Calculated properties

Within transition-state theory on HSE06-D3(BJ)//r2SCAN+rVV10, tetrakis(dimethylamido)zirconium adsorbed on a full inhibitor layer of bis(dimethylamino)dimethylsilane (bound by SiMe2(NMe2)2 + H* → SiC4H12N* + C2H7N; 2.3 per nm²), less one molecule per cell, on m-ZrO2(-111) hydroxylated with 4.5 bridging OH nm⁻² (A = 1.33 nm² per cell) (remark: not checked against measurements; with estimated vibrations) is found to have a Arrhenius activation energy of molecular desorption (250 °C) of 2.09 eV, a log10 of the rate constant of molecular desorption in s⁻¹ (150 °C) of 0.3, a log10 of the rate constant of molecular desorption in s⁻¹ (250 °C) of 5.1 and a log10 of the rate constant of molecular desorption in s⁻¹ (350 °C) of 8.3.